Formula	Functional	Remark	Result
SrGe on top of SiGe (110)	r²SCAN with HSE06 band edges	-	Φ_Bn 0.533 eV; Φ_Bp 0.502 eV
P-3m1 PdTe2(0001) on Fm-3m HfO2(111)	r²SCAN+rVV10 with HSE06 band edges	this method failed a lab check: a barrier's change between two metals on one substrate	Φ_Bn 2.36 eV; Φ_Bp 3.07 eV
TiSi2 (010) [Cmcm] deposited on Zr3GeO8 (001)	r²SCAN+rVV10 with HSE06 band edges	this method failed a lab check: a barrier's change between two metals on one substrate	Φ_Bn 0.912 eV; Φ_Bp 4.80 eV
monolayer WSSe (Se side down) on graphite	r²SCAN+rVV10 with HSE06 band edges	this method failed a lab check: a barrier's change between two contacts, against spectra	Φ_Bn 1.19 eV; Φ_Bp 0.742 eV
Au(111) on Hf-ended SrHfO3(010) (orthorhombic perovskite structure)	r²SCAN+rVV10 with HSE06 band edges	-	Φ_Bn 3.33 eV
TmTl (110) deposited on MgGeN2 (010)	r²SCAN+rVV10 with HSE06 band edges	this method failed a lab check: a barrier's change between two metals on one substrate; 4f levels left out	Φ_Bn 1.97 eV; Φ_Bp 2.20 eV
As (0001) deposited on InP (110)	r²SCAN+rVV10 with HSE06 band edges	this method failed a lab check: a barrier's change between two metals on one substrate	Φ_Bn 0.281 eV; Φ_Bp 1.10 eV
MnGa (110) deposited on Li3N (10-10)	r²SCAN+rVV10 with HSE06 band edges	this method failed a lab check: a barrier's change between two metals on one substrate	Φ_Bn 0.144 eV; Φ_Bp 1.86 eV